the first transition state in the aqueous cleavage of the Zr-N bond of Zr(OH)3-NHZr(OH)3 (a cluster model of the oxidised surface of a nitride of Zr) by H2O2 (keeping its O-O bond), 3 further explicit waters, etchant at 1 mol/L, a path on which the metal first binds the new group; at this point: Zr-O forms; ωB97M-V/SMD//B3LYP-D4; bond order (Wiberg) of the Zr–N linkage to the departing fragment 0.59; IAO partial charge of the central Zr 1.80 e; IAO charge on the leaving N -0.98 e; Wiberg bond order (WBO) of the forming zirconium–oxygen bond 0.06